Calculated properties

Crystal  Space group  Case  Functional  Result
Y$_{2}$Sc$_{3}$AlN$_{6}$  P3m1  neutral point defect Y$_\text{Sc}$ (site 3 of 3), cell size N$_{atoms}$ = 36  LDA  mean outward shift of the defect site's first shell of neighbours 0.078 Å; largest shift of a host atom 0.095 Å
Al$_{3}$GaPBi$_{2}$Sb  Cm  -  PBEsol  mean distance from Ga to its 4 nearest neighbours 2.626 Å; mean distance from Al to its 4 nearest neighbours 2.632 Å